- methylated a-SiO₂ slab modeling SiOCH, bearing 2.8 Si-CH₃ groups and 1.4 OH groups per nm², reaction O-H* + Ir(acac)3 → O-Ir(acac)2* + Hacac (Ir(acac)3 = tris(acetylacetonato)iridium) at a full inhibitor layer of (dimethylamino)trimethylsilane (bound by SiMe3(NMe2) + H* → SiC3H9* + C2H7N; 0.7 per nm²), 1.45 nm² cell, gas at 10 Pa: transition-state theory on rev-vdW-DF2//r2SCAN+rVV10 (remark: not checked against measurements; crowded by its periodic images; one patch of a glass that a learned potential made; the slab may have a lower form; with estimated vibrations) kB T² d ln k/dT for the reaction from the adsorbed state at 250 °C 2.51 eV, log10 of the surface reaction rate constant relative to the adsorbed state, k in s⁻¹, T = 250 °C -13.7, log10 of forward reaction events per site per second at 250 °C, disregarding the reverse reaction -21.1
- a-Si₃N₄ with an areal density of 4.3 per nm² for NH₂ and 4.3 per nm² for NH, reaction iPrOH → OiPr* + H* (by O-H scission, opening one of the surface's Si-N bonds; iPrOH = isopropanol), 1.16 nm² cell, gas at 10 Pa: transition-state theory on ωB97M-V//r2SCAN+rVV10 (remark: r2SCAN+rVV10 missed its lab check on sticking probabilities; its edge-sharing tetrahedra may be unusually reactive; one patch of a glass that a learned potential made; the slab has a lower form) kB T² d ln k/dT for the reaction from the adsorbed state at 250 °C 1.34 eV, log10 of the surface reaction rate constant relative to the adsorbed state, k in s⁻¹, T = 250 °C -1.2, lg(k_rev/s⁻¹), T = 250 °C -3.0, log10 of forward reaction events per site per second at 250 °C, disregarding the reverse reaction -6.0